First-principles data

crystal; symmetry; functional; remark; formation energy per atom [eV/atom]; experimental value
HfTi2Si6; C222; PBEsol; -; -0.62; -
Zn4Al; C2/m; PET-MAD-S 1.6 (machine-learned potential); -; 0.02; -
VNb3C2N2; #156; vdW-DF-cx; doubtful: it includes the strain energy of another functional's geometry; -0.90; -
In4N3As; #25; rMS-RPBEl; doubtful: it includes the strain energy of another functional's geometry; 0.26; -
Sr4BiTeSBr; I-4m2; MACE-MPA-0 (machine-learned potential); -; -1.66; -
yttrium indium silicide (Y2InSi); #38; r²SCAN+rVV10; doubtful: it includes the strain energy of another functional's geometry; -0.75; -
manganese aluminum germanide (Mn2AlGe); #107; AM05; doubtful: it includes the strain energy of another functional's geometry; -0.23; -
InS; Fmm2; LDA; -; -0.63; InS (Pnnm): formation enthalpy = -0.7157 eV/atom (298.15 K)